Simulation summary

Task: estimate the HSE06 on r²SCAN geometries result for an O atom (bonded to 1 In and 2 Ga; 3.71 Å from the defect) at an O vacancy (charge +2; the missing O was bonded to 1 In and 2 Ga; nearest metals Ga at 2.0 Å, Ga at 2.1 Å, In at 2.2 Å, Ga at 3.3 Å and Ga at 3.5 Å) in amorphous In-Ga oxide (In:Ga = 1:2) (remark: such values missed their lab check; a learned potential made the glass).
Answer: ¹⁷O quadrupolar coupling constant C_Q 5.59 MHz